Simulation summary

C16H12FeN8 (C2/c) | r2SCAN+rVV10 | hole effective mass along the c axis 4.4 m_e
strontium nickel platinum antimonide (Sr2NiPt3Sb4) (P-4m2) | r2SCAN meta-GGA | theoretical Eg 0.0 eV
Hf2Ga5 (P4/mbm) | r2SCAN meta-GGA | optical absorption per unit volume of a small spherical particle in water between 400 and 700 nm 12 μm²/μm³ | optical absorption per unit volume of a small spherical particle in water between 700 and 1350 nm 4.0 μm²/μm³
Fe2CoAl intermetallic (Pmmm) | r2SCAN meta-GGA | elastic stiffness constant C11 192 GPa | elastic stiffness constant C12 151 GPa | elastic stiffness constant C13 130 GPa | elastic stiffness constant C22 349 GPa | elastic stiffness constant C23 24.3 GPa | elastic stiffness constant C33 312 GPa